Computed values

r2SCAN run on Ti5NbC3N3 (P3m1) finished: ΔH_f = -1.44 eV/atom